1. Au5Zn4 (Immm): r2SCAN electric field gradient Vzz at Zn 2.21 ×10²¹ V/m², Zn quadrupolar asymmetry parameter ηQ 0.77, absolute value of the nuclear quadrupole coupling constant of zinc 6.53 MHz, Zn NQR frequency ν_NQR (highest line) 1.79 MHz
2. SrAu5Si2 (Immm): r2SCAN ρλ along the worst axis 18.2 ×10⁻¹⁶ Ω m²
3. NaICl3 (C2/m): r2SCAN+rVV10 first-neighbor distance r(I–Cl) 2.50 Å, first-neighbor distance r(Na–Cl) 2.76 Å
4. Sr2Pa(SH)S4 (Cmc2_1): r2SCAN shifted to the HSE06 gap theoretical absorption edge offset above Eg 0.19 eV, absorption threshold for vertical transitions at α = 10 μm⁻¹ 3.02 eV, direct contribution to the absorption coefficient at 589 nm 0.00 per μm, maximum theoretical PV efficiency for a 0.5-micrometer-thick absorber (direct absorption only) 9.4 %
5. Ti2BiSe (P21/c): r2SCAN mean Bader atomic volume of titanium 12.2 Å^3, mean Bader atomic volume of bismuth 32.7 Å^3, mean Bader atomic volume of selenium 25.3 Å^3
6. Na3Zn4F12 (Im-3): r2SCAN first-neighbor distance r(Zn–F) 1.99 Å, first-neighbor distance r(Na–F) 2.29 Å
7. Cu3PSe4 (I-42m): r2SCAN electron density-of-states effective mass 0.64 m₀, Nc at 300 K 1.3e+19 per cm³, gap to the next-higher conduction band 0.90 eV, mh 0.55 m₀, valence band DOS mass 1.5 m₀, effective DOS Nv (T = 300 K) 4.7e+19 per cm³
8. LaAu8Zn4 (I4/mmm): r2SCAN unscreened Drude ħω_p 5.51 eV, smallest principal value of unscreened ħω_p 5.34 eV, localized surface plasmon resonance quality factor −ε1/ε2 at 633 nm 1.3, solar absorptance at zero transmittance 27 %, visible light transmittance of a 10 nm film 31 %, spectral extent of optical hyperbolicity 0.00 eV
9. Ag3SbSe2S2 (C2): r2SCAN+rVV10 electric field gradient Vzz at Sb -2.55 ×10²¹ V/m², Sb quadrupolar asymmetry parameter ηQ 0.41, absolute value of the nuclear quadrupole coupling constant of antimony 33.4 MHz, Sb NQR frequency ν_NQR (highest line) 9.73 MHz, electric field gradient Vzz at Se 39.0 ×10²¹ V/m², Se quadrupolar asymmetry parameter ηQ 0.37
10. ThAu2In (Fm-3m), 197Au Mössbauer spectrum: r2SCAN quadrupolar splitting for Au 0.00 mm/s
11. SbSe2 (R-3m): r2SCAN+rVV10 (remark: metallic, and in good metals electrons carry most of the heat) bulk modulus divided by modulus of rigidity 2.39, P-wave velocity VP 2.94 km/s, transverse elastic wave velocity vt 1.52 km/s, Debye sound velocity vD 1.70 km/s, Debye temperature TD 170 K, minimal lattice thermal conductivity (k_min) 0.37 W/(m·K)
12. CeNi2Sn2 (P4/nmm): r2SCAN cerium 5d density of states at the Fermi energy per eV per cerium atom 0.63, cerium 4f density of states at the Fermi energy per eV per cerium atom 0.68, nickel 3d density of states at the Fermi energy per eV per nickel atom 0.52, tin 5s density of states at the Fermi energy per eV per tin atom 0.031, tin 5p density of states at the Fermi energy per eV per tin atom 0.32
13. Au2MnGe (Pmma): r2SCAN gold 5d density of states at the Fermi energy per eV per gold atom 0.077, manganese 3d density of states at the Fermi energy per eV per manganese atom 0.32, germanium 4s density of states at the Fermi energy per eV per germanium atom 0.059, germanium 4p density of states at the Fermi energy per eV per germanium atom 0.41
14. Y2Co2SiC (Immm): r2SCAN C44 22.0 GPa, C55 33.8 GPa, C66 65.0 GPa
15. LaZnSn (P6_3/mmc): r2SCAN real part of the dielectric constant at a wavelength of 633 nm 3.2, absorptive part ε2 of the complex permittivity for 633 nm light 23
16. LaNiP2 (I-4m2): r2SCAN centre of gravity of the occupied P 3p states with respect to the Fermi energy -3.38 eV
17. Co7O2(AsO6)(AsO4) (Imma): HSE06 magnitude of the largest Co magnetic moment within atomic spheres 2.60 μ_B
18. Pd8SiSb2 (C2/m), 121Sb Mössbauer spectrum: r2SCAN Sb isomer shift δ (vs. InSb) 1.72 mm/s, quadrupole coupling eQV_zz at the Sb site 1.18 mm/s, electric field gradient Vzz at Sb -2.69 ×10²¹ V/m², Sb quadrupolar asymmetry parameter ηQ 0.90
19. Ba2TiNbS6 (R-3m): HSE06 theoretical Eg^dir 0.82 eV, theoretical band gap with SOC 0.48 eV
20. Y2ScTe3 (Immm): r2SCAN+rVV10 volume-normalised absorption cross-section of a small spherical particle in water over 400–700 nm 25 μm²/μm³, volume-normalised absorption cross-section of a small spherical particle in water over 700–1350 nm 16 μm²/μm³
21. La8CuMn7O24 (Pm-3m): r2SCAN+U bulk modulus 189 GPa
22. Li2Cd(CO3)2 (R-3): r2SCAN+rVV10 shifted to the HSE06 gap refractive index n (λ → ∞) 1.68, high-frequency dielectric constant 2.81, 589 nm refractive index 1.69, Δn(λ → ∞) 0.169, birefringence Δn at 589 nm 0.179, Vd 57
23. Sr3Pd3Zn2 (Cmcm): r2SCAN strontium 4d density of states at the Fermi energy per eV per strontium atom 0.46, palladium 4d density of states at the Fermi energy per eV per palladium atom 0.12, zinc 3d density of states at the Fermi energy per eV per zinc atom 0.006
24. C11H10Br2N4 (C2/c): r2SCAN+rVV10 hole mass along the b-axis 5.6 m₀, hole effective mass at 4 degrees from the crystallographic c direction 17 m₀
25. Pr3Si2O7Cl3 (P2_1): r2SCAN shifted to the HSE06 gap refractive index n (λ → ∞) 1.86, high-frequency dielectric constant 3.47, 589 nm refractive index 1.89, Δn(λ → ∞) 0.023, birefringence Δn at 589 nm 0.025, Vd 46
26. CaPt(PO4)2 (P-3): r2SCAN cohesive energy including spin-orbit coupling 5.21 eV per atom
27. Zr5NbN6 (C2/m): r2SCAN perceptual lightness L* 94, CIELAB red-green coordinate a* -2, CIELAB b* 8, C* (CIELAB color) 8
28. Ca3MgAg (P2_1/m): r2SCAN C44 17.0 GPa, C55 10.4 GPa, C66 21.1 GPa, C15 -2.6 GPa, C25 2.1 GPa, C35 2.3 GPa
29. Ba2La2Sb2O (I4/mmm): r2SCAN+rVV10 mean Bader atomic volume of barium 31.7 Å^3, mean Bader atomic volume of lanthanum 23.7 Å^3, mean Bader atomic volume of antimony 50.2 Å^3, mean Bader atomic volume of oxygen 14.9 Å^3
30. SrPb2MnCl8 (P2/m): r2SCAN+U+rVV10 mean Bader atomic volume of strontium 19.2 Å^3, mean Bader atomic volume of lead 24.1 Å^3, mean Bader atomic volume of manganese 11.6 Å^3, mean Bader atomic volume of chlorine 33.1 Å^3
31. Ra2PbSbO6 (Fm-3m): r2SCAN (remark: One compound that might be among its lowest competing phases, Ra32Pb25Sb7O96 (structure by analogy, space group Cmmm, with 160 atoms in its primitive cell), went uncalculated, so the energy above the hull may be too low) E_above_hull 0.0 meV per atom
32. Y4Co3Ge8 (Pmm2): r2SCAN number of electrons in occupied 4d states per Y atom 2.2, centre of gravity of the occupied Y 4d states with respect to the Fermi energy -2.73 eV, number of electrons in occupied 3d states per Co atom 8.0, centre of gravity of the occupied Co 3d states with respect to the Fermi energy -1.69 eV, number of electrons in occupied 4s states per Ge atom 1.4, centre of gravity of the occupied Ge 4s states with respect to the Fermi energy -8.96 eV